Calculated properties

α-cristobalite SiO2(101) with 4.9 single silanols per nm², band of the symmetric Si-C stretch of CH3 bonded to Si (mixed with the symmetric Si-O stretch of O bonded to two Si; one mode per cell) at the reacting site before the step O-SiMe3* + MoO2Cl2 → O-MoO2Cl* + SiMe3Cl (earlier: SiMe3(NMe2) binds at O-H and loses NMe2 as HNMe2), 1.6 nm² cell; PBEsol (remark: not checked against measurements; less sure, as it couples to atoms that were held; rough, from few k-points); infrared intensity (per cell, summed over both in-plane directions): 1.7 km/mol
bare Mo(110), band of the umbrella of CH3 bonded to In and Mo (one mode per cell) at the reacting site after the step InMe3 → InMe2* + Me*, 1.1 nm² cell; rev-vdW-DF2 (remark: not checked against measurements; the product may have lower forms); infrared intensity (per cell, field normal to the surface): 0.2 km/mol
H-passivated Si(100)-2×1 surface made up of H–Si–Si–H dimers, band of the C-C stretch of CH bonded to two C and Hf (mixed with the bend of CH bonded to two C and Hf; C-C stretch of CH3 bonded to C; the highest in wavenumber of 3 such; 2 modes per cell) at the reacting site after the step Si-H* + Hf(MeCp)2Me(OMe) → Si-Hf(MeCp)2(OMe)* + CH4, in-plane cell area of 1.2 nm²; rev-vdW-DF2 (remark: not checked against measurements; the product may have lower forms); infrared intensity (per cell, field normal to the surface): 5.4 km/mol
Ge(100)-(2×1) with 0.5 ML SH and 0.5 ML H (one of each on every dimer, SH all on one side of the row), band of the Ge-S stretch of SH bonded to Ge (2 modes per cell) at the reacting site before the step S-H* + MoO2Cl2 → S-MoO2Cl* + HCl, in-plane cell area of 1.3 nm²; PBEsol (remark: not checked against measurements); infrared intensity (per cell, field normal to the surface): 10 km/mol
(10-10) surface of AlN with one NH2 group bonded to each outermost aluminum and one hydrogen atom to each outermost nitrogen, band of the rock of NH2 bonded to Hf (mixed with the antisymmetric Hf-N stretch of NH2 bonded to Hf; the higher in wavenumber of 2 such; one mode per cell) at the reacting site before the step N-H* + N-Hf(NH2)3* → (N)2Hf(NH2)2* + NH3 (earlier: HfCl4 binds at N-H and loses Cl as HCl, then NH3 replaces the grafted group's Cl with NH2, releasing HCl (three times)), in-plane cell area of 0.9 nm²; r2SCAN+rVV10 (remark: not checked against measurements); infrared intensity (per cell, field normal to the surface): 12 km/mol
hydroxylated α-Al2O3(0001) surface with 15.3 bridging OH groups per nm², band of the symmetric Si-C stretch of CH3 bonded to Si (one mode per cell) at the reacting site before the step O-SiMe3* + TiCl4 → O-TiCl3* + SiMe3Cl (earlier: SiMe3(NMe2) binds at O-H and loses NMe2 as HNMe2), in-plane cell area of 1.4 nm²; r2SCAN+rVV10 (remark: not checked against measurements); infrared intensity (per cell, field normal to the surface): 11 km/mol
OH-terminated amorphous InGaZnO4 (6.9 OH nm⁻²), band of the umbrella of CH3 bonded to Si (3 modes per cell) at the reacting site after the step O-H* + SiMe3(NMe2) → O-SiMe3* + HNMe2, in-plane cell area of 1.2 nm²; r2SCAN+rVV10 (remark: not checked against measurements; one small patch, and a learned potential made the glass; the product may have lower forms); infrared intensity (per cell, field normal to the surface): 30 km/mol
clean Ru(0001), band of the antisymmetric deformation of CH3 bonded to N (mixed with the umbrella of CH3 bonded to N; the higher in wavenumber of 2 such; 2 modes per cell) at the reacting site after the step SiMe3* → SiMe2* + Me* (earlier: SiMe3(NMe2) dissociates at its bond to NMe2), in-plane cell area of 1.0 nm²; PBEsol (remark: not checked against measurements; the product may have lower forms); infrared intensity (per cell, field normal to the surface): 4.5 km/mol
(-111) facet of monoclinic HfO2 hydroxylated to 2.3 terminal and 2.3 bridging OH sites per nm², band of the Hf-O stretch of O bonded to Hf and Si (mixed with the antisymmetric Hf-O stretch of O bonded to three Hf and Si; Si-O stretch of O bonded to three Hf and Si; one mode per cell) at the reacting site after the step O-H* + Si(nPr)Cl3 → O-Si(nPr)Cl2* + HCl, in-plane cell area of 1.3 nm²; rev-vdW-DF2 (remark: not checked against measurements; the product may have lower forms); infrared intensity (per cell, field normal to the surface): 21 km/mol
clean Ir(111), band of the Si-H stretch of SiH2 bonded to three Ir (the higher in wavenumber of 2 such; one mode per cell) at the reacting site before the step SiH3* → SiH2* + H* (earlier: SiH4 dissociates at its bond to H), in-plane cell area of 1.0 nm²; r2SCAN+rVV10 (remark: not checked against measurements; one H had left the Si atom beforehand, which the equation doesn't show); infrared intensity (per cell, field normal to the surface): 26 km/mol
TiN(111) with a full layer of O where the next N would be and H on 1/3 of those O, band of the antisymmetric deformation of CH3 bonded to Si (6 modes per cell) at the reacting site after the step O-H* + SiMe3(NMe2) → O-SiMe3* + HNMe2, in-plane cell area of 0.9 nm²; r2SCAN+rVV10 (remark: not checked against measurements; an idealized termination; the product may have lower forms); infrared intensity (per cell, field normal to the surface): 12 km/mol
hydroxyl-terminated hexagonal La2O3(0001) with a surface OH density of 10.0 nm⁻², band of the bend of OH bonded to three La (mixed with the bend of OH bonded to two La; the 3rd highest in wavenumber of 3 such; 5 modes per cell) at the reacting site before the step O-H* + MoO2Cl2 → O-MoO2Cl* + HCl, in-plane cell area of 1.2 nm²; PBEsol (remark: not checked against measurements; one of several forms of this termination; less sure, as it couples to atoms that were held); infrared intensity (per cell, field normal to the surface): 15 km/mol
clean Si0.5Ge0.5(001) with the 2×1 reconstruction, band of the antisymmetric deformation of CH3 bonded to Si (2 modes per cell) at the reacting site after the step SiH3CH3(g) → SiH2CH3* + H* (at the two atoms of one dimer (bare Si and bare Si)), in-plane cell area of 2.5 nm²; PBEsol (remark: not checked against measurements; the product may have lower forms); infrared intensity (per cell, field normal to the surface): 4.0 km/mol
β-Si3N4(0001) with 6.0 NH2/nm² and 6.0 NH/nm², band of the Si-N stretch of NH bonded to Hf and Si (one mode per cell) at the reacting site after the step N-H* + Hf(MeCp)2Me(OMe) → N-Hf(MeCp)2(OMe)* + CH4, in-plane cell area of 1.5 nm²; PBEsol (remark: not checked against measurements; the product may have lower forms); infrared intensity (per cell, field normal to the surface): 160 km/mol
GaN(10-10), with one NH2 on each top Ga and one H on each top N, band of the N-H stretch of hydrogen-bonded NH bonded to Ga and Hf (one mode per cell) at the reacting site after the step N-H* + HfCl4 → N-HfCl3* + HCl, 1.0 nm² cell; r2SCAN+rVV10 (remark: not checked against measurements; the product may have lower forms); infrared intensity (per cell, field normal to the surface): 11 km/mol
clean Si0.25Ge0.75(001) with the 2×1 reconstruction, band of the scissor of AsH2 bonded to Si (one mode per cell) at the reacting site after the step AsH3(g) → AsH2* + H* (at the two atoms of one dimer (bare Si and bare Si)), in-plane cell area of 2.5 nm²; rev-vdW-DF2 (remark: not checked against measurements; the product may have lower forms); infrared intensity (per cell, field normal to the surface): 0.5 km/mol